Computed values

MS1 predicts that ZrRhAgSn (space group F-43m) has a computed band gap of 0.00 eV.

DFT-r2SCAN gives Ti$_{2}$Nb$_{2}$C$_{3}$ (space group R$\bar{3}$m) a computed band gap of 0.00 eV.

DFT-HSE06 gives CdBiAsO$_{5}$ (space group P$\bar{1}$) (remark: doubtful: the k-points may have missed a band edge, or a crossing of bands) a computed band gap of 4.40 eV.

DFT (LDA) predicts that Mg6Pd2AlGa (space group Pmm2) (+1% uniaxial strain along [010]) has a computed band gap of 0.00 eV.

DFT-HSE06 predicts that SrRuFeO6 (space group P-31c) (-4.5% biaxial strain in the (0001) plane) has a computed band gap of 1.81 eV.

DFT-HSE06 predicts that Mo$_{6}$SnPb (space group Pm$\bar{3}$) has a computed band gap of 0.00 eV.

LC-ωPBE predicts that PbCd$_{2}$ZnSe$_{4}$ (space group P1) has a computed band gap of 5.94 eV.

DFT (LDA) gives CrIn$_{2}$Se$_{2}$S$_{2}$ (space group Imma) (non-spin-polarized) a computed band gap of 0.00 eV.